{"formula": "Cs₃NaPu₂Br₉", "sg": "P-3m1", "xc": "r2SCAN+U", "formation energy [eV/atom]": -2.02}
{"formula": "Hf₃Ir₂Sn₃", "sg": "P-62m", "xc": "r2SCAN", "formation energy [eV/atom]": -0.62}
{"formula": "Sc₃Zr₃FeTe₂", "sg": "P-62m", "xc": "r2SCAN", "formation energy [eV/atom]": -0.61}
{"formula": "Hf₃MnFe₂", "sg": "P4/mmm", "xc": "r2SCAN", "formation energy [eV/atom]": -0.09}
{"formula": "DyCoGe", "sg": "Pnma", "xc": "r2SCAN", "formation energy [eV/atom]": -0.65}
{"formula": "K2AgAuS2", "sg": "C2/m", "xc": "r2SCAN+rVV10", "formation energy [eV/atom]": -0.82}
{"formula": "RbAu₂Pb₂", "sg": "C2/m", "xc": "r2SCAN", "formation energy [eV/atom]": -0.27}
{"formula": "Y₈Ru", "sg": "P-62m", "xc": "r2SCAN", "formation energy [eV/atom]": -0.06}